r2SCAN gives HfTiW4 (space group F-43m) a theoretical density of 15.10 g cm⁻³, an E_coh of 7.23 eV per atom and a DOS(EF) of 0.36 per eV per atom.
r2SCAN gives Ba2 O5 Y2 (space group C2/m, No. 12) a theoretical density of 5.66 g cm⁻³, an energy above the lowest-energy combination of other phases of 56 meV atom⁻¹ and an E_coh of 6.29 eV per atom.
r2SCAN gives Fe1 Pd2 (space group I4/mmm, No. 139) a theoretical density of 10.50 g cm⁻³, an energy above the lowest-energy combination of other phases of -8 meV atom⁻¹, an E_coh of 4.44 eV per atom and a DOS(EF) of 0.58 per eV per atom.
r2SCAN+rVV10 gives Cs5 Ga3 Se7 (space group C2/m, No. 12) a theoretical density of 4.47 g cm⁻³, an energy above the lowest-energy combination of other phases of 7 meV atom⁻¹ and an E_coh of 3.36 eV per atom.
r2SCAN predicts that low-temperature lithium arsenate has a theoretical density of 3.18 g cm⁻³, an energy above the lowest-energy combination of other phases of -144 meV atom⁻¹ and an E_coh of 4.43 eV per atom. As measured, it has a density of 3.07 g/cm³ (orthorhombic, 288 K).
r2SCAN+rVV10 predicts that Mo1 O4 Zr1 (space group P2/c, No. 13) has a theoretical density of 5.84 g cm⁻³, an energy above the lowest-energy combination of other phases of 151 meV atom⁻¹ and an E_coh of 6.72 eV per atom.
r2SCAN+rVV10 gives Mg2ZnSeS2 (space group Cmc21) a theoretical density of 3.16 g cm⁻³, an energy above the lowest-energy combination of other phases of 55 meV atom⁻¹ and an E_coh of 3.72 eV per atom.
r2SCAN gives silver thioarsenate (Ag₃AsS₄) (space group P4̄3m, No. 215) a theoretical density of 4.80 g cm⁻³, an energy above the lowest-energy combination of other phases of 43 meV atom⁻¹, an E_coh of 3.02 eV per atom and a DOS(EF) of 0.07 per eV per atom.
r2SCAN gives Dy1 F7 Hf1 (space group P2₁, No. 4) a theoretical density of 5.73 g cm⁻³ and an energy above the lowest-energy combination of other phases of 15 meV atom⁻¹.
r2SCAN predicts that Ge2 Ni6 Y3 (space group Im3̄m, No. 229) has a theoretical density of 7.42 g cm⁻³, an energy above the lowest-energy combination of other phases of 36 meV atom⁻¹, an E_coh of 4.93 eV per atom and a DOS(EF) of 0.30 per eV per atom.
r2SCAN predicts that La3 Te4 (space group I4̄3d, No. 220) has a theoretical density of 6.71 g cm⁻³, an energy above the lowest-energy combination of other phases of 15 meV atom⁻¹, an E_coh of 4.84 eV per atom and a DOS(EF) of 0.92 per eV per atom.
r2SCAN+rVV10 predicts that HgNi2Se3 (space group P-3m1) has a theoretical density of 8.24 g cm⁻³, an energy above the lowest-energy combination of other phases of -28 meV atom⁻¹, an E_coh of 3.46 eV per atom and a DOS(EF) of 0.19 per eV per atom.
r2SCAN predicts that Ag16Hg7RhGe8S32 (space group P1) has a theoretical density of 5.47 g cm⁻³, an energy above the lowest-energy combination of other phases of 27 meV atom⁻¹, an E_coh of 3.10 eV per atom and a DOS(EF) of 0.00 per eV per atom.
r2SCAN gives Co2 Ga1 Pb1 (space group Fm3̄m, No. 225) a theoretical density of 11.35 g cm⁻³, an energy above the lowest-energy combination of other phases of 478 meV atom⁻¹, an E_coh of 3.39 eV per atom and a DOS(EF) of 0.37 per eV per atom.
r2SCAN predicts that Cd1 Cr1 In1 S4 (space group Imma, No. 74) has a theoretical density of 4.54 g cm⁻³, an energy above the lowest-energy combination of other phases of 24 meV atom⁻¹ and an E_coh of 3.57 eV per atom.
r2SCAN+rVV10 predicts that Ga3 N5 Sr3 (space group P1̄, No. 2) has a theoretical density of 5.40 g cm⁻³, an energy above the lowest-energy combination of other phases of -1 meV atom⁻¹ and an E_coh of 4.37 eV per atom. In the lab, it shows a density of 5.322 g/cm³ (triclinic, X-ray density).